First-principles data

| Formula | Space group | System | Theory | Distance from the W atom to its nearest neighbour, P (charge 0) [Å] | Displacement of the W atom from the lattice site (charge 0) [Å] |
|---|---|---|---|---|---|
| zinc-blende InP | F-43m | W on In's site | HSE06 | 2.37 | 0.02 |